{"compound": "SiC", "space_group": "P6₃mc", "system": "nitrogen substituting for carbon at a (0001) quadruple Shockley-type stacking fault, (4,4) in Zhdanov notation,, 4H polytype, Zhdanov numbers counted towards the Si face, charge +1", "method": "PBEsol on rescaled r2SCAN geometries (VASP)", "remark": "not checked against measurements; uncertain by about 0.01 eV from the potential step across the fault", "segregation energy (on the site nearest the fault plane, negative if bound, from the bulk's hexagonal site, from the side of the polar fault on which the guest's energy is lower) [eV]": 0.124, "segregation energy (on the lowest site near the fault, negative if bound, from the bulk's hexagonal site, from the side of the polar fault on which the guest's energy is lower) [eV]": 0.088}